DFT results

* CoRuSb₄ (P2/m): r2SCAN magnetic moment per atom 0.00 μ_B/atom
* Sc₅Sn₄ (P6₃/mcm): r2SCAN magnetic moment per atom 0.00 μ_B/atom
* RbWO(P₂O₇) (P2₁/c): r2SCAN+U magnetic moment per atom 0.08 μ_B/atom
* Mn₂Co₂Ni₂InGa (P-4m2): r2SCAN magnetic moment per atom 1.28 μ_B/atom
* La6PtAu2N (P21/c): r2SCAN magnetic moment per atom 0.04 μ_B/atom
* Na₂Ce₂Cl₇ (Imm2): r2SCAN+U magnetic moment per atom 0.27 μ_B/atom
* Ti3IrO (I4/mcm): r2SCAN magnetic moment per atom 0.00 μ_B/atom
* Mg₃Mn₄O₇ (Immm): r2SCAN+U magnetic moment per atom 0.00 μ_B/atom